First-principles data

Compound	Theory	Remark	Shortest Co-Al distance (adsorbate Co, surface Al) [Å]	d_min(Co_ads-Co_surf) [Å]	Shortest P-Co distance (adsorbate P, surface Co) [Å]	Shortest H-Co distance (adsorbate H, surface Co) [Å]	Maximum F-P bond length within the adsorbate [Å]	Intramolecular Co–F bond length of the adsorbed species [Å]
CoH(PF3) adsorbed on Al/Co-terminated CoAl(110)	rev-vdW-DF2	a ligand is bound by another atom than usual; the program warned about an electronic state; some starts fell apart, so it may be short-lived	2.29	2.41	2.02	1.59	1.69	2.13